Task: estimate the r²SCAN result for ErPdGa₂ intermetallic (Cmcm).
Answer: E_form -0.86 eV atom⁻¹

Q: What does r²SCAN give for Ac1 B1 C1 Ni1 (P4/nmm)?
A: The E_form is -0.25 eV atom⁻¹.

Task: estimate the r²SCAN result for LiTa₂O₆ (lithium tantalum oxide) (Cmmm).
Answer: E_form -2.70 eV atom⁻¹

Task: estimate the r²SCAN result for C1 Ge1 Mn3 (Pm-3m).
Answer: E_form -0.10 eV atom⁻¹

Q: What does r2SCAN+rVV10 give for Cd₃(OH)₆·2H₂O (P2/m)?
A: The E_form is -1.13 eV atom⁻¹.

Task: estimate the PBE result for U (Fm-3m) (no spin).
Answer: E_form 0.39 eV atom⁻¹

Task: estimate the HSE06+D3 result for cubic CsHgCl₃.
Answer: E_form -1.43 eV atom⁻¹

Q: What does PBE give for inverse perovskite Ba₃PbO?
A: The E_form is -1.39 eV atom⁻¹.

Task: estimate the r2SCAN+U result for Sr₂MnFeO₆ (strontium manganese iron oxide) (P-6m2).
Answer: E_form -2.34 eV atom⁻¹

Task: estimate the r²SCAN result for PbGeF6 (R-3).
Answer: E_form -2.69 eV atom⁻¹

Task: estimate the r²SCAN result for O9 Si4 (P1) (no spin).
Answer: E_form -2.66 eV atom⁻¹

Task: estimate the r²SCAN result for Ca2 I1 P1 (R-3m).
Answer: E_form -1.64 eV atom⁻¹

Task: estimate the r²SCAN result for AcPdBiSb (actinium palladium bismuth antimonide) (P4/nmm).
Answer: E_form -0.92 eV atom⁻¹

Task: estimate the r²SCAN result for VAlB₄ (vanadium aluminum boride) (P6/mmm).
Answer: E_form -0.38 eV atom⁻¹

Q: What does rev-vdW-DF2 give for Cu1 P1 S4 Tl2 (C222)?
A: The E_form is -0.35 eV atom⁻¹.

Q: What does r2SCAN+U give for zinc chromate(VI) (ZnCrO₄) (I-4)?
A: The E_form is -1.64 eV atom⁻¹.

Q: What does r²SCAN give for LaCoNi (Imma)?
A: The E_form is -0.09 eV atom⁻¹.

Q: What does r2SCAN+rVV10 give for ThPb₄Bi intermetallic (Cmcm)?
A: The E_form is -0.22 eV atom⁻¹.

Q: What does r2SCAN+rVV10 give for Rb₂Sn₂O₃ (rubidium tin oxide) (Pmn2₁)?
A: The E_form is -1.58 eV atom⁻¹.

Task: estimate the r²SCAN result for BaIr₆B₃ (barium iridium boride) (P-6m2).
Answer: E_form -0.12 eV atom⁻¹

Q: What does r2SCAN+rVV10 give for Ac2RuAl (Pmmn)?
A: The E_form is -0.27 eV atom⁻¹.

Task: estimate the r2SCAN+rVV10 result for KAgCl₃ (potassium silver chloride) (R-3c).
Answer: E_form -1.32 eV atom⁻¹

Task: estimate the r2SCAN+rVV10 result for monoclinic GaAlO₃.
Answer: E_form -2.73 eV atom⁻¹

Q: What does r²SCAN give for Pt₂ZrSn intermetallic (Fm-3m)?
A: The E_form is -0.81 eV atom⁻¹.